HISS predicts that nitrogen on the oxygen site (N<sub>O</sub>) in hafnium zirconate (HfZrO<sub>4</sub>) [#7] (1Hf+2Zr-coordinated O site (mean 2.11 Å), net spin polarization 0 μB in the +3 charge state and 1 μB in the +2 charge state, +2 state taken in its metastable configuration) (remark: it has rearranged away from the named sites) has a mass-weighted displacement ΔQ between the charge states (+3/+2) of 5.28 amu^½ Å and a largest displacement of an atom between the charge states (+3/+2) of 0.65 Å. TASK on r2SCAN geometries gives anatase TiO<sub>2</sub> (I41/amd) with Ta/(Ta+Ti) = 6.25% (1.8×10²¹ cm⁻³) (neutral dopants on a regular lattice, r2SCAN cell of the dopant-free crystal, SOC off) (remark: not checked against measurements) a shift of the valence band edge on doping (aligned at the host's cores) of -0.124 eV, a spectral weight kept by the valence band edge of 99 %, a share of the valence band edge on Ta of 0.2 %, a shift of the conduction band edge on doping (aligned at the host's cores) of 0.048 eV, a spectral weight kept by the conduction band edge of 99 % and a share of the conduction band edge on Ta of 3.0 %. ωB97X-D3(BJ) gives the gas-phase reaction W((CH<sub>3</sub>)<sub>3</sub>CN)2(N(CH<sub>3</sub>)<sub>2</sub>)2 + N<sub>2</sub>H<sub>4</sub> ⟶ W((CH<sub>3</sub>)<sub>3</sub>CNH)((CH<sub>3</sub>)<sub>3</sub>CN)(N(CH<sub>3</sub>)<sub>2</sub>)2(NH<sub>2</sub>NH), an addition a Hirshfeld charge on the W in the product of 0.68 e. HISS gives an O vacancy near the interface of HfO2/SiO2 on Si0.75Ge0.25(001) strained to Si (0.3 Å into the Si0.75Ge0.25 from interface 1, the upper (001) face of Si0.75Ge0.25 against SiO2, total charge 0, reaction: Si-Si + H2O → Si-OH + H-Si) (remark: one path at one site in one model; the molecule starts bonded to another atom; not checked against measurements) a forward barrier of 3.52 eV and a reaction energy (final less initial state) of 1.61 eV.